First-principles data

Compound, Space group, System, Theory, Remark, Result
BaCdAu2Zn, F222, -, HISS, -, softest optical mode frequency at q = 0 (negative if unstable) 49.88 cm^-1
MgZrNi4, F-43m, -, MACE-MPA-0 (machine-learned potential), -, formation enthalpy -0.4 eV atom⁻¹
K5H4F, R-3m, sheared by +1.2% between the [0001] and [11-20] axes, SevenNet-0 (machine-learned potential), -, E_strain 0.113 meV/atom; shear stress τ 0.135 GPa
NbMo, Fd-3m, same cell size and shape as VMo, r2SCAN-L, -, DOS within ~0.2 eV of EF 0.573 states/eV per atom; average vF 8.703 10⁵ m/s
Y4As3S, Cmmm, -, PET-OMAD-S (machine-learned potential), -, Voigt–Reuss–Hill shear modulus 50.33 GPa; Young's modulus (Voigt–Reuss–Hill average) 125.1 GPa; highest Γ-point phonon frequency of the simulation cell 246.9 cm^-1; ν_VRH 0.243; isotropic aggregate VP 5.164 km/s; vt (polycrystal) 3.010 km/s
NiSnF6, R-3, uniaxial strain ∥ [0001]: -3%, r2SCAN-L, -, net spin moment 0.2 Bohr magnetons per atom
RePt8, I4/mmm, -, AM05, doubtful: it includes the strain energy of another functional's geometry, formation enthalpy 0.0 eV atom⁻¹
SrAg2SiS3Se, P1, same cell size and shape as BaAg2SiS3Se, HSE, doubtful, softest optical mode frequency at q = 0 (negative if unstable) 15.01 cm^-1
LaCoPoO6, P312, "+4.5% equibiaxial strain in (0001), other strain components zero", HSE, -, computed bandgap 2.4 eV
BeZnSeTe, P3m1, at 0.5 GPa, GGA-PBEsol, doubtful: the differences between the cells may be largely numerical noise or rounding, softest optical mode frequency at q = 0 (negative if unstable) 59.37 cm^-1
TaFeCoSi, F-43m, -, BEEF-vdW, without LO-TO splitting, top zone-centre optical mode 282 cm^-1
In2Al2P3Sb, R3m, +1% biaxial strain in the (11-20) plane, evGW@r2SCAN, -, computed bandgap 1.3 eV
GaAl2As3, Imm2, at 4 GPa, GGA-PBEsol, without LO-TO splitting, top zone-centre optical mode 379 cm^-1
AuPSeS, P1, -, r2SCAN+D3(BJ), -, highest Γ-point phonon frequency of the simulation cell 660.1 cm^-1; ΔH_mix relative to AuPS2 (Cm) and AuPSe2 (Cm) 3.567 meV/atom
Sr4ZnTl, P4/mmm, -, GGA-PBEsol, without LO-TO splitting, top zone-centre optical mode 112 cm^-1
TiPt4Al3, I4/mmm, on the lattice of TiRu4Al3, MACE-MPA-0 (machine-learned potential), -, softest optical mode frequency at q = 0 (negative if unstable) 65.77 cm^-1